| Crystal | Symmetry | Theory | Remark | Result |
|---|---|---|---|---|
| Pb8Cd2SeS5Te4 | Cm | MACE-MPA-0 (machine-learned potential) | - | formation energy per atom -0.5 eV per atom |
| Nb2NiAl3 | R-3m | DFT (LDA) | doubtful: it includes the strain energy of another functional's geometry | formation energy per atom -0.5 eV per atom |
| SrMgAg5 | I-4m2 | hybrid DFT (HSE06) | - | volume 21 Å^3/atom |
| LiScTe2 | Pnnm | DFT (LDA) | doubtful: it includes the strain energy of another functional's geometry | ΔE relative to the P-3m1 configuration 35.04 meV/atom |